{"formula": "Li2MgCoF6", "sg": "R3, #146", "case": "Zn_{Li} (6-fold site), 1/8 substitution", "xc": "MS0", "net spin moment of the cell [μB]": 11, "largest spin moment on one atom [μB]": 2.685}
{"formula": "ordered Hf0.8Zr0.2S1.8Se0.2", "sg": "P3m1, #156", "case": "neutral Hf_{i}, 60-atom supercell", "xc": "GGA-PBEsol", "remark": "doubtful", "net spin moment of the cell [μB]": 0.000}
{"formula": "Bi2Se3O10", "sg": "C2/c, #15", "case": "Au_{Se} (4-fold site), 1/6 substitution", "xc": "r²SCAN+SOC", "net spin moment of the cell [μB]": 2.913, "largest spin moment on one atom [μB]": 0.438, "largest orbital moment on one atom, in size [μB]": 0.018}
{"formula": "TiMo3Se4Te4", "sg": "P3m1, #156", "case": "neutral v_{Mo} (site 2 of 3), 36-atom supercell", "xc": "r²SCAN+rVV10", "remark": "doubtful", "net spin moment of the cell [μB]": 0.346, "largest spin moment on one atom [μB]": 0.053}
{"formula": "Zn2InPN4", "sg": "Pmn21, #31", "case": "Hg_{In}, 1/4 substitution", "xc": "GGA-PBEsol", "remark": "doubtful: the moment doesn't fit the electron count, so bands are partly filled on this k-mesh", "net spin moment of the cell [μB]": 0.523, "largest spin moment on one atom [μB]": 0.076}
{"formula": "HgWO4 (mercury tungstate)", "sg": "C2/c, #15", "case": "N_{O} (4-fold site), 1/16 substitution", "xc": "GGA-PBEsol", "net spin moment of the cell [μB]": 1, "largest spin moment on one atom [μB]": 0.596}
{"formula": "CuAu-I-type PtMn", "case": "Si_{Pt}, 1/16 substitution", "xc": "GGA-PBEsol", "net spin moment of the cell [μB]": 0.000}
{"formula": "La3Fe2Sn7", "sg": "P2/m, #10", "case": "Y_{La} (next to 4 Fe and 10 Sn), 1/6 substitution", "xc": "HSE", "remark": "doubtful", "net spin moment of the cell [μB]": 9.019, "largest spin moment on one atom [μB]": 2.678}
{"formula": "ordered ZnGe0.5Si0.5N2", "sg": "I-4, #82", "case": "In_{Ge}, 1/4 substitution", "xc": "r²SCAN", "net spin moment of the cell [μB]": 0.998, "largest spin moment on one atom [μB]": 0.123}
{"formula": "MgSnAt4", "case": "neutral v_{At} (next to 1 Mg and 2 Sn) in a sheet, 36-atom supercell", "xc": "r²SCAN+rVV10", "net spin moment of the cell [μB]": 1, "largest spin moment on one atom [μB]": 0.234}
{"formula": "Cd5ZnS5Te", "sg": "P3m1, #156", "case": "Tl_{Cd} (site 3 of 5), 1/20 substitution", "xc": "r²SCAN", "remark": "doubtful: the moment doesn't fit the electron count, so bands are partly filled on this k-mesh", "net spin moment of the cell [μB]": 0.778, "largest spin moment on one atom [μB]": 0.168}
{"formula": "ordered Mg0.5Zn0.5Al2O4", "sg": "R3m, #160", "case": "neutral v_{Mg}, 56-atom supercell", "xc": "MS0", "net spin moment of the cell [μB]": 2, "largest spin moment on one atom [μB]": 0.361}
{"formula": "zinc blende gallium nitride", "sg": "F-43m, #216", "case": "Cr_{Ga}, 6.25% Cr substitution", "xc": "HSE", "net spin moment of the cell [μB]": 3, "largest spin moment on one atom [μB]": 2.815}
{"formula": "NbFe2", "sg": "Fd-3m, #227", "case": "Zn_{Fe}, 1/16 substitution", "xc": "HSEsol", "remark": "doubtful", "net spin moment of the cell [μB]": 33.46}
{"formula": "montebrasite (LiHAlPO5)", "case": "neutral v_{Al} (site 2 of 2), 36-atom supercell", "xc": "MGGAC", "net spin moment of the cell [μB]": 2.999}
{"formula": "NaZr2VF11", "sg": "C2/m", "case": "S substituting for F (site 4 of 5), 1 in 22", "xc": "GGA-PBEsol", "net spin moment of the cell [μB]": 5, "largest spin moment on one atom [μB]": 1.965}
{"formula": "Y3AlO6", "sg": "R-3", "case": "neutral Y vacancy, 40-atom cell", "xc": "r²SCAN", "net spin moment of the cell [μB]": 3, "largest spin moment on one atom [μB]": 0.574}
{"formula": "CsRbHgSn", "sg": "Amm2, #38", "case": "neutral v_{Cs}, 32-atom supercell", "xc": "SOGGA", "remark": "doubtful: the moment doesn't fit the electron count, so bands are partly filled on this k-mesh", "net spin moment of the cell [μB]": 0.745, "largest spin moment on one atom [μB]": 0.052}
{"formula": "Lu4Zr3O12", "sg": "P-1", "case": "neutral Zr-on-Lu antisite (site 1 of 2), 38-atom cell", "xc": "r²SCAN", "net spin moment of the cell [μB]": 1, "largest spin moment on one atom [μB]": 0.248}
{"formula": "In4Sn3O12", "sg": "P1, #1", "case": "Mg_{In} (site 3 of 4), 1/8 substitution", "xc": "r²SCAN", "net spin moment of the cell [μB]": 1, "largest spin moment on one atom [μB]": 0.436}
{"formula": "RbLiMoO4 (rubidium lithium molybdate)", "sg": "Cc, #9", "case": "Cd_{Li}, 1/4 substitution", "xc": "GGA-PBEsol", "net spin moment of the cell [μB]": 1, "largest spin moment on one atom [μB]": 0.145}
{"formula": "Gd2SCl4", "sg": "C2/c, #15", "case": "neutral S_{Cl} (next to 2 Gd), 28-atom supercell", "xc": "r²SCAN", "net spin moment of the cell [μB]": 57, "largest spin moment on one atom [μB]": 6.770}
{"formula": "Li2SnI4", "sg": "P-1", "case": "neutral I vacancy (5-fold site), 35-atom cell", "xc": "MGGAC", "net spin moment of the cell [μB]": 1.019, "largest spin moment on one atom [μB]": 0.258}
{"formula": "2H-YCuO2", "sg": "P63/mmc", "case": "As substituting for O, 1 in 16", "xc": "DSH", "net spin moment of the cell [μB]": 1}
{"formula": "Ga4Al3N7", "sg": "Cm, #8", "case": "neutral v_{Ga} (site 4 of 4), 28-atom supercell", "xc": "r²SCAN+D3(BJ)", "net spin moment of the cell [μB]": 3, "largest spin moment on one atom [μB]": 0.582}
{"formula": "ordered In0.25Ga0.75Se0.5S0.5", "sg": "P-3m1, #164", "case": "neutral v_{Ga} (next to 1 In and 3 S), 48-atom supercell", "xc": "rVV10", "remark": "doubtful", "net spin moment of the cell [μB]": 0.369, "largest spin moment on one atom [μB]": 0.030}
{"formula": "WGa4", "sg": "Im-3m, #229", "case": "neutral v_{Ga}, 40-atom supercell", "xc": "r²SCAN+D3(BJ)-ATM", "remark": "doubtful", "net spin moment of the cell [μB]": 0.926}
{"formula": "KCaAs", "sg": "P4/nmm, #129", "case": "neutral v_{K}, 24-atom supercell", "xc": "TASK", "net spin moment of the cell [μB]": 1, "largest spin moment on one atom [μB]": 0.220}
{"formula": "lenaite (silver iron sulfide)", "case": "neutral v_{S}, 40-atom supercell", "xc": "GGA-PBEsol", "net spin moment of the cell [μB]": 0.000, "largest spin moment on one atom [μB]": 2.932}
{"formula": "monoclinic TiS₂I₂", "sg": "C2/m", "case": "neutral Ti antisite on the I site, periodic cell with 30 atoms", "xc": "r²SCAN+D3(BJ)-ATM", "net spin moment of the cell [μB]": 3, "largest spin moment on one atom [μB]": 1.228}
{"formula": "chalcopyrite-type CuPN2", "case": "Mo_{P}, 10% Mo substitution", "xc": "GGA-PBEsol", "net spin moment of the cell [μB]": 1}
{"formula": "Ba3LaFe2O9", "sg": "P-3m1, #164", "case": "neutral v_{Ba} (12-fold site), 30-atom supercell", "xc": "HISS", "net spin moment of the cell [μB]": 13.1, "largest spin moment on one atom [μB]": 3.286}